Calculated properties

PET-MAD-S 1.6+D3(BJ) (machine-learned potential) run on trigonal ordered Cd₀.₅Hg₀.₂₅Zn₀.₂₅Te [P3m1] finished: single-crystal elastic constant C44 = 12.24 GPa, Poisson's ratio (Voigt–Reuss–Hill average) = 0.349, longitudinal acoustic velocity (polycrystalline average) = 3.117 km s⁻¹, aggregate shear-wave velocity VS = 1.502 km s⁻¹, Debye temperature from elastic wave velocities = 156.9 K
rVV10 run on SeOF2 [P21/m], at 1 GPa finished: lowest zone-centre optic mode frequency (negative when imaginary) = 69.79 1/cm
MACE-MPA-0+D3(BJ) (machine-learned potential) run on rhombohedral ordered InSe₀.₇₅S₀.₂₅ [R3m], uniaxial strain ε = -1% along [112̄0] finished: average volume per atom = 29.3 Å³ per atom
r2SCAN run on monoclinic YCuSe₂ [P2/m] finished: ρ = 5.575 g/cm³, mean NN distance = 2.556 Å, cell length a = 6.447 Å, cell parameter along the b axis = 4.070 Å, unit-cell edge length c = 7.048 Å, conventional unit-cell parameter β = 91.17 ° [lab value: YCuSe2 (trigonal, P-3): density 5.57 g/cm³ (X-ray)]
r²SCAN+D3(BJ)-ATM run on rhombohedral LaAlPAs [R3m] finished: enthalpy of formation = -0.83 eV atom⁻¹
r²SCAN+SOC run on orthorhombic Nb₂ZrC₃ [Immm] finished: density of electronic states g(E) within roughly 0.2 eV on either side of the Fermi level = 0.307 states/eV per atom
DSH run on monoclinic TiSe₂I₂ [C2/m], lattice fixed to that of ZrSe₂I₂ finished: computed bandgap = 2.30 eV
r2SCAN run on Ba4Au2CuAgAs4 [Imm2] finished: density of electronic states g(E) within roughly 0.4 eV on either side of the Fermi level = 0.087 states/eV per atom, maximum zone-centre phonon frequency ω_max of the modelled cell = 185.1 1/cm, alloy formation enthalpy from the P6̄m2 parent compounds Ba₂AuCuAs₂ and Ba₂AuAgAs₂ = -3.081 meV/atom
PBEsol run on tetragonal CaZnRuSi₂ [I4̄m2] finished: lowest zone-centre optic mode frequency (negative when imaginary) = 147.5 1/cm
PBEsol run on rhombohedral LiPbSeI [R3m] finished: average electron effective mass = 0.29 m_e
r²SCAN+D3(BJ)-ATM run on orthorhombic BaCdMgTe₃ [Cmcm] finished: ε∞ (isotropic average) = 7.480, directionally averaged long-wavelength refractive index = 2.735
PET-OMAD-S (machine-learned potential) run on trigonal ordered AlAs₀.₅Sb₀.₅ [P3m1], at 0.5 gigapascals finished: average volume per atom = 25.7 Å³ per atom
LDA run on tetragonal Y₃PdLiAg [I4/mmm] (remark: doubtful: it includes the strain energy of another functional's geometry) finished: alloy formation enthalpy from the P4/mmm parent compounds Y₃PdAg₂ and Y₃PdLi₂ = -23.83 meV/atom
PBEsol on HSE06 bands + spin-orbit coupling run on orthorhombic ordered Sc₀.₂₅Al₀.₇₅N [Amm2], at 2 gigapascals finished: isotropically averaged electron mobility μe at 300 K = 363.3 cm2/V·s
PBEsol run on orthorhombic ordered LaBr₂I₀.₅Cl₀.₅ [Amm2], at 2 gigapascals finished: average volume per atom = 28.6 Å³ per atom
HSE06 run on Li2Pb [Cmcm] finished: incompressibility = 29 GPa
PET-OMAD-S (machine-learned potential) run on monoclinic Sc₃GaSe₄Te₂ [C2] finished: incompressibility = 39 GPa
r2SCAN run on monoclinic AlBiO₂ [C2/m] finished: ρ = 8.152 g/cm³, mean NN distance = 2.099 Å, cell length a = 5.344 Å, cell parameter along the b axis = 3.052 Å, unit-cell edge length c = 6.921 Å, conventional unit-cell parameter β = 104.8 °
r²SCAN+rVV10 run on rhombohedral In₃Ga₄P₄As₃ [R3m] finished: average electron effective mass = 0.07 m_e
revTPSS run on orthorhombic ordered Ga₁.₅Al₀.₅NSb [Cmm2] (remark: doubtful: it includes the strain energy of another functional's geometry) finished: enthalpy of formation = -0.01 eV atom⁻¹
PET-OMat-S (machine-learned potential) run on Ca6ZrSe8 [Fm-3m], +1.2% biaxial strain in the (111) plane finished: strain energy per atom = 1.957 meV/atom, mean in-plane stress (negative in compression) = 0.923 GPa
LDA run on orthorhombic Au₃In [Pmmn], at 9 gigapascals finished: density of electronic states g(E) within roughly 0.2 eV on either side of the Fermi level = 0.297 states/eV per atom
r²SCAN+D3(BJ) run on orthorhombic K₂MgH₃F [Immm], under biaxial strain of +2% in the (001) plane, other dimensions fixed (remark: without LO-TO splitting) finished: highest Γ-point phonon frequency = 1173 1/cm
PBEsol run on monoclinic Mg₄Hg₂Se₄TeS [Cm] finished: Debye temperature from elastic wave velocities = 186.4 K